DFT results

h-BN in No. 194, substitutional Be impurity at the B site paired with a substitutional O impurity at the N site, using measured cell parameters, net charge 0; DFT-r2SCAN; average Bader charge of 2 B atoms 1.9 Å from the defect center 2.25 e; average Bader charge of 2 N atoms 2.0 Å from the defect center -2.26 e; average Bader charge of 2 N atoms 2.6 Å from the defect center -2.22 e; average Bader charge of 2 B atoms 2.7 Å from the defect center 2.22 e; average Bader charge of 2 N atoms 3.1 Å from the defect center -2.23 e; average Bader charge of 2 B atoms 3.2 Å from the defect center 2.22 e
CMo2 in No. 60, B in an interstitial position, lowest-energy site, B coordinated by 6 Mo and 2 C; DFT-r2SCAN; QTAIM atomic charge q(B) -0.84 e; QTAIM atomic basin volume of B 8.2 Å^3
zinc-blende AsGa in No. 216, As antisite on the Ga site paired with a substitutional B impurity at the Ga site, charge +2, atom: B with 4 As at 2.15 to 2.20 Å, part of the defect; DFT-r2SCAN; net Bader charge on B in the ground state 0.23 e
TiN in Fm-3m, cleavage through a sheet of interstitial B in the (100) plane, 2.79 B per nm² or 1 per 4 primitive cells of the plane, neutral cell, cut between atomic planes 2.12 Å apart, with Ti and N outermost on both sides, with B on the relaxed surface after cleaving; DFT-r2SCAN; QTAIM atomic charge q(B) 0.34 e; minimum B-N distance 1.387 Å; height h_B above the highest host surface atom 1.16 Å
GaP in No. 216, B solute atom at an Ga lattice site, coherent TB on (111),, rotational twin, charge state 0; r2SCAN (VASP); boron Bader net charge at the nearest site to the fault plane 0.5 e; distance from B on the site closest to the fault plane to its nearest P neighbor 2.070 Å; off-site shift Δr(B) at the site closest to the fault 0.01 Å; Bader charge of B far from the fault 0.5 e; distance from B to its nearest P neighbor in the bulk-like region far from the fault 2.066 Å; B off-site displacement (far from the fault plane) 0.00 Å
H-terminated Si0.5Ge0.5(100)-(2×1) (one H per dimer atom), B atom (in BCl2; bonded to 2 Cl, and to Si of the surface) of the adsorbed product of the step Si-H* + BCl3 → Si-BCl2* + HCl, at a coverage of 0.82/nm²; r2SCAN on r2SCAN+rVV10 geometries (remark: one random arrangement of the alloy; the product may have lower forms; less sure, as electrons probably drifted into a level that the hole pulls down); final-state Bader charge of B, including the core-hole charge -0.20 e; extra electrons in the adsorbate's Bader volumes with the core hole relative to the ground state (overestimate of charge transfer) 0.78
hydroxylated monoclinic HfO2(-111), with 2.3 terminal OH and 2.3 bridging OH per nm², B atom (bonded to 3 H, and to O of the surface) of intact adsorbed BH3, coverage 0.76 per nm²; r2SCAN on r2SCAN+rVV10 geometries; B Bader charge (ground state) 1.92 e; final-state Bader charge of B, including the core-hole charge 0.43 e; extra electrons in the adsorbate's Bader volumes with the core hole relative to the ground state (overestimate of charge transfer) 0.49